DFT results

[MACE-MPA-0 (machine-learned potential)] GaAlPSb [P3m1], applied [1-100]–[0001] shear of +2.25%: energy relative to the unstrained cell = 1.195 meV/atom, shear stress = 0.665 GPa
[GGA-PBE] yttrium scandium indium nitride Y2ScInN4 [I-4m2], under biaxial strain of +3% in the (001) plane: energy relative to the unstrained cell = 20.08 meV/atom, mean in-plane stress, positive in tension = 7.317 GPa
[PET-OMat-S (machine-learned potential)] WRu4Ir intermetallic [Amm2], -1.2% strain applied along the [100] axis: energy relative to the unstrained cell = 3.128 meV/atom, uniaxial stress, positive in tension = -5.855 GPa
[GGA-PBE] MgZnO2 [R-3m], +2% uniaxial strain along [1-100]: energy relative to the unstrained cell = 2.486 meV/atom, uniaxial stress, positive in tension = 4.130 GPa
[PET-OMat-S (machine-learned potential)] Mg2NiCd2Zn [F222], +2% uniaxial strain along [100], other dimensions held: energy relative to the unstrained cell = 2.011 meV/atom, uniaxial stress, positive in tension = 1.703 GPa
[PET-OMAD-S (machine-learned potential)] PdAg2Cu3Sn2 intermetallic [Pm], applied [010]–[001] shear of +3%: energy relative to the unstrained cell = 1.907 meV/atom, shear stress = 1.289 GPa
[MACE-MPA-0 (machine-learned potential)] Nb2CAs MAX phase, under biaxial strain of +0.75% in the (0001) plane: energy relative to the unstrained cell = 1.357 meV/atom, mean in-plane stress, positive in tension = 1.968 GPa
[PET-OMAD-S (machine-learned potential)] GeSiO4 [Cmmm], under biaxial strain of +2.4% in the (001) plane: energy relative to the unstrained cell = 12.26 meV/atom, mean in-plane stress, positive in tension = 8.877 GPa
[LDA] Al2NP [P3m1], under biaxial strain of -1% in the (0001) plane: energy relative to the unstrained cell = 2.074 meV/atom, mean in-plane stress, positive in tension = -2.288 GPa
[SevenNet-0 (machine-learned potential)] AgAl intermetallic [P-6m2], under biaxial strain of +2% in the (0001) plane: energy relative to the unstrained cell = 3.822 meV/atom, mean in-plane stress, positive in tension = 1.769 GPa
[r²SCAN] MgZnSiO4 [C2/m], -1% strain applied along the [010] axis: energy relative to the unstrained cell = 0.376 meV/atom, uniaxial stress, positive in tension = -1.080 GPa
[PET-MAD-S 1.6 (machine-learned potential)] Ge3SiO8 [C2], +2% biaxial strain in the (001) plane, other dimensions held: energy relative to the unstrained cell = 1.825 meV/atom, mean in-plane stress, positive in tension = 0.989 GPa